DFT results

We ran r2SCAN on Pb-substituted InGaZnO$_{4}$ (R3m, 11.1% of the In sublattice, 1.4×10²¹ cm⁻³) (host crystal with unmixed Ga and Zn layers at its undoped r2SCAN lattice constants, regularly spaced neutral dopants, without spin-orbit effects) (remark: not checked against measurements; its carriers are neither clearly free nor bound) and found that its mean energy of the minority-spin Pb s level in the conduction band (above the valence band edge) is 1.93 eV, its bottom of the minority-spin Pb s level in the conduction band (above the valence band edge) is 1.76 eV, its top of the minority-spin Pb s level in the conduction band (above the valence band edge) is 2.04 eV, its filling of the minority-spin Pb s level in the conduction band is 0.0 % and its share on Pb of the minority-spin Pb s level in the conduction band is 32 %.